DFT results

formula & case & theory & remark & net spin on all the Sb atoms [electrons] & net spin on all the Si atoms [electrons] & net spin on all the Te atoms [electrons] \\
\hline
diamond cubic Si & substitutional Te next to substitutional Sb (TeSi–SbSi), charge state 0, total spin 1/2, approximate point group C3v & DD-PBE0 on HSE06 geometries & the cell is far too small for this state & 0.01 & 0.96 & 0.03 \\